First-principles data

We ran r²SCANh on Ge₁₅TeO₃₂ in C2 and found that its calculated E_g (with SOC) is 2.24 eV, its ρ_calc is 6.41 g/cc and its decomposition energy ΔE_d (compound minus competing phases) is 89 meV per atom.
We ran HSE06 hybrid DFT on Zn₁₅PdTe₁₅ in Pmn2₁ and found that its calculated E_g (with SOC) is 1.34 eV.
When As₂₃Se₂S₂₄Br₂₃ in P1 is calculated with HSE06+D3, the calculated E_g (with SOC) is 1.78 eV, the ρ_calc is 4.21 g/cc and the decomposition energy ΔE_d (compound minus competing phases) is 24 meV per atom.
We ran HSE06 hybrid DFT on Y₂Bi₁₂ScIrO₂₄ in R3̄ and found that its calculated E_g (with SOC) is 2.44 eV.
We ran r²SCANh on In₁₂Ga₁₁Si₂P₂₃ in P3m1 and found that its calculated E_g (with SOC) is 0.57 eV, its ρ_calc is 4.41 g/cc and its decomposition energy ΔE_d (compound minus competing phases) is 70 meV per atom.
When Ca₇LaW₇SbO₃₂ in P4̄ is calculated with HSE06 hybrid DFT, the calculated E_g (with SOC) is 5.22 eV.
When BaSr3Ti2Ge2O12 in Pn-3m is calculated with HSE06 hybrid DFT, the calculated E_g (with SOC) is 4.39 eV, the ρ_calc is 5.98 g/cc and the decomposition energy ΔE_d (compound minus competing phases) is 60 meV per atom.
We ran HSE06 hybrid DFT on Na4Bi3TaO12 in R-3 and found that its calculated E_g (with SOC) is 2.84 eV.
When Bi₆Al₅IrW₆O₃₆ in P321 is calculated with HSE06 hybrid DFT, the calculated E_g (with SOC) is 2.03 eV.
When Ca8HgGe15O40 in Pm is calculated with r²SCANh, the calculated E_g (with SOC) is 2.43 eV, the ρ_calc is 5.34 g/cc and the decomposition energy ΔE_d (compound minus competing phases) is 28 meV per atom.
We ran HSE06 hybrid DFT on TlTm3V4O16 in P-4m2 (remark: 4f levels left out) and found that its calculated E_g (with SOC) is 3.69 eV.
When Ba₆PdGe₁₄Si₉O₅₄ in P3 is calculated with HSE06 hybrid DFT, the calculated E_g (with SOC) is 4.23 eV.
When ordered Cs₀.₅Na₀.₅Tl₃Sr₆O₈ in P3m1 is calculated with HSE06 hybrid DFT, the calculated E_g (with SOC) is 2.76 eV.
We ran HSE06 hybrid DFT on ordered TlAlW₁.₅Mo₀.₅O₈ in P3m1 and found that its calculated E_g (with SOC) is 5.13 eV.
When LiSr₁₀Au₃O₁₅ in Cm is calculated with HSE06 hybrid DFT, the calculated E_g (with SOC) is 2.01 eV.
When Tl₂Ba₅Mn₅(SO₄)₁₂ in P2 is calculated with r²SCAN+U, the calculated E_g (with SOC) is 2.11 eV.
We ran HSE06 hybrid DFT on Gd15CuSi8O40 in P1 and found that its calculated E_g (with SOC) is 2.17 eV.
We ran HSE06 hybrid DFT on MnTiTa13W13O77 in R3 and found that its calculated E_g (with SOC) is 2.45 eV.
When Cs₇CuSn₈I₈O₄₈ in P3 is calculated with r²SCANh, the calculated E_g (with SOC) is 1.60 eV, the ρ_calc is 4.68 g/cc and the decomposition energy ΔE_d (compound minus competing phases) is 75 meV per atom.
We ran r²SCANh on Ti₂Nb₁₁B₁₁O₄₈ in C2 and found that its calculated E_g (with SOC) is 3.97 eV, its ρ_calc is 5.16 g/cc and its decomposition energy ΔE_d (compound minus competing phases) is 50 meV per atom.
We ran HSEsol on K₂₄AgBi₇Cl₄₈ in P1̄ and found that its calculated E_g (with SOC) is 1.14 eV, its ρ_calc is 2.81 g/cc and its decomposition energy ΔE_d (compound minus competing phases) is 14 meV per atom.
We ran HSE06 hybrid DFT on BaPb8V6O24 in P-3m1 and found that its calculated E_g (with SOC) is 4.00 eV.
We ran HSE06 hybrid DFT on Hf₃Ge₂SiO₁₂ in C2/c and found that its calculated E_g (with SOC) is 6.31 eV.
We ran HSE06 hybrid DFT on Cu₃Be₃AlSiTe₈ in P4̄ and found that its calculated E_g (with SOC) is 1.02 eV.